DFT results

DFT (PBEsol) gives the band of the bend of OH bonded to Si (mixed with the bend of OH bonded to Mo; Mo-O stretch of O bonded to Mo; the higher in wavenumber of 2 such; one mode per cell) at the reacting site after the step O-MoOCl3* + H2O → O-MoOCl2(OH)* + HCl (earlier: MoOCl4 binds at O-H and loses Cl as HCl) on α-cristobalite SiO2(101) with 4.9 single silanols per nm² (1.6 nm² cell) (remark: not checked against measurements; the product may have lower forms; rough, from few k-points) an infrared band strength per cell, summed over the two in-plane axes of 180 km/mol.